Simulation summary

| compound | symmetry | system | method | remark | result |
|---|---|---|---|---|---|
| wurtzite CdSe | P63mc | interstitial N | r²SCAN+rVV10 | - | Bader charge of the N atom in charge state +1 -0.95 e; Bader charge of the N atom in charge state 0 -1.00 e; Bader charge of the N atom in charge state -1 -1.23 e |
| substitutional N on the C site in the Ti3AlC(001)/m-HfO2(001)/Ti3AlC(001) metal–insulator–metal stack | - | electrode site coordinated to 6 Ti, 2.1 Å in from interface 1, density per area 7.5×10¹³ cm⁻² | PBEsol | one site in one model | q_B(N), the net Bader charge -1.92 e |
| 4H-SiC(0001) with an adlayer of H | - | neutral N atom on Si's site, periodic cell with a 0.98 nm² cross section | r²SCAN+rVV10 | includes a rearrangement of the surface; the dopant has lost some of that site's bonds; charges from the smooth valence density | Bader charge of the N atom (in the top atomic layer) -0.99 e; Bader charge of the N atom (in the third atomic layer) -0.75 e |
| free-standing InSe monolayer with an N adatom | - | - | HSE06 | the same atoms are lower as another defect; such sites, shapes and spins missed their lab check | Bader charge on N (q = 0) -0.94 e; M_tot (spin only, q = -1) 0.0 μ_B; shortest N–Se bond length, charge state -1 1.75 angstrom; vertical distance of N above the outermost atomic plane, charge -1 0.58 angstrom; Bader charge on N (q = -1) -1.22 e |
| zinc-blende InP | F-43m, No. 216 | nitrogen incorporated on the phosphorus sublattice | r²SCAN+rVV10 | - | Bader charge of the N atom in charge state 0 -1.44 e |
| ZnInGaO4 | R3m, No. 160 | interstitial nitrogen atom | r2SCAN | - | Bader charge of the N atom in charge state +3 0.48 e; Bader charge of the N atom in charge state +2 0.16 e; Bader charge of the N atom in charge state +1 -0.15 e; Bader charge of the N atom in charge state 0 -0.51 e |
| tungstenite (WS2) | P63/mmc, No. 194 | nitrogen incorporated on the sulfur sublattice | r²SCAN+rVV10 | - | Bader charge of the N atom in charge state 0 -1.25 e; Bader charge of the N atom in charge state -1 -1.29 e |